First-principles data

HSE06+D3(BJ) run on C5H5NTe3 (P-1) finished: calculated direct band gap = 1.036 eV
WC run on magnesium metasilicate post-perovskite (Cmcm) finished: calculated direct band gap = 5.141 eV [measured: MgSiO3 (enstatite, Pbca): band gap 8.8 eV (300 K, normal-incidence specular reflectance)]